| Formula | Symmetry | Case | Theory | Remark | Result |
|---|---|---|---|---|---|
| CH3 adsorbed on Si-terminated IrSi(011) (axes b < a < c) with 7.6 Si per nm² adsorbed beforehand | - | slab cell with a surface area of 1.57 nm² | RPBE//rev-vdW-DF2 | the same calculation in rev-vdW-DF2 missed its lab check on clean surfaces | adsorption energy (negative if bound) -2.35 eV; change in adsorption energy from the clean surface (positive if weaker) -0.05 eV |
| bare buckled-dimer Ge(100), p(2×2) cell, following nitrogen adsorption to 9.4 × 10¹⁴ cm⁻² | - | 1.28 nm² slab cell | RPBE//r²SCAN+rVV10 | a rebuilt layer, which a real surface needn't reach; r2SCAN+rVV10 missed its lab check on level shifts | shift of the vacuum level from the unmodified surface (against the potential deep in the slab) -0.08 eV |
| HfZrO4 | Pc | F on O's site next to La on Zr's site, polar orthorhombic phase, Hf and Zr in alternate (001) planes, charge +1, spin 1/2, on the O site with 2 Hf and 1 Zr at a mean 2.11 Å, about C1 symmetry, nucleus: O with 1 O at 2.07 Å, 1 Hf at 2.09 Å, 1 Zr at 2.12 Å and 1 La at 2.32 Å, with the most spin | HSE06 | a lower, rearranged state exists | principal ¹⁷O hyperfine value (smallest in size) 24.7 MHz; principal ¹⁷O hyperfine value (middle in size) 25.5 MHz; principal ¹⁷O hyperfine value (largest in size) -234 MHz; core-polarization part of the isotropic ¹⁷O hyperfine coupling 74.1 MHz |
| monoclinic ZrO2 | P2_1/c | pair made of a H interstitial defect and Ta replacing Zr, charge -1, spin 1/2, about C1 symmetry, nucleus: O with 3 Zr at 2.15 to 2.20 Å, 1 H at 2.25 Å and 1 Ta at 2.25 Å, 2.25 Å from the atom with the most spin | r²SCAN on HSE06 geometries | - | quadrupole coupling eQVzz/h of ¹⁷O 0.93 MHz; net spin on the atom (in its Voronoi cell) 0.020 electrons |
| aqueous Si–N bond cleavage in Si(NH2)2F-NHSiH3 (Si3N4 cluster model) by H2O with the assistance of H2SO4 | - | 3 extra explicit H2O, [preassociated etchant] = 1 M, associative mechanism | PBE0-D3(BJ)/SMD//B3LYP-D4 | this method missed its lab check | Gibbs energy of the reactant complex relative to the separated reactants (25 °C) -9.9 kJ/mol; Gibbs energy of the first transition state relative to the separated reactants (Si-O forms, 25 °C) 0.0 kJ/mol |
| AlAs:S (F-43m, N_S = 3.4×10²⁰ cm⁻³, 1.56% of As sites) | - | periodically repeated neutral dopants, lattice constants fixed at the undoped r2SCAN values, no SOC | LAK on r²SCAN geometries | not checked against measurements | band velocity relative to the undoped band's (corrected for the array's band folding, at the Fermi surface) 1; spectral weight kept by the unfolded band (at the Fermi surface) 95 %; share of the band on S (at the Fermi surface) 2.5 %; share of the band on the replaced atom before doping (at the Fermi surface) 0.7 % |
| Si | - | Pd interstitial defect, electrically neutral | PBEsol | rough, as an atom is too loosely held to be harmonic | stretching force constant between Pd and Si (the 4 nearest Si) 4.2 eV/Å²; stretching force constant between Pd and Si (the 5th to 10th nearest Si) 0.9 eV/Å² |
| β-Si3N4(0001) with 6.0 NH2 and 6.0 NH per nm² | - | band of the symmetric N-H stretch of hydrogen-bonded NH2 bonded to Hf and Si (one mode per cell) at the reacting site before the step N-HfCl3* + N2H4 → N-HfCl2(NHNH2)* + HCl (earlier: HfCl4 binds at N-H and loses Cl as HCl), 1.5 nm² cell | PBEsol | not checked against measurements | infrared intensity (per cell, field normal to the surface) 0.0 km/mol |